Computed values

| Compound | System | Method | Rh-O distance to the leaving ligand in the reactant [Å] | Total Wiberg-Mayer bond order to the leaving ligand | Relaxed force constant of the bond that breaks [N/m] | Bader charge on the leaving ligand in the reactant [e] | Electronic dissociation energy to unrelaxed fragments [kJ/mol] |
|---|---|---|---|---|---|---|---|
| the gas-phase reaction RhCp(CO)(thf) → RhCp(CO) + THF | thf: tetrahydrofuran | PBE0-D3(BJ) | 2.154 | 0.24 | 108 | 0.08 | 102 |